PBE0-D3(BJ) predicts that the gas-phase reaction ZnH(SMe) → ZnH + SMe has a reactant Zn-S distance to the leaving group of 2.151 Å, a Σ(Wiberg-Mayer bond orders) to the leaving ligand of 0.50, a relaxed bond force constant k_relaxed for the bond that dissociates of 213 N/m, a sum of Bader atomic charges over the leaving ligand in the reactant of -0.45 e and an electronic bond dissociation energy without fragment relaxation of 337 kJ/mol.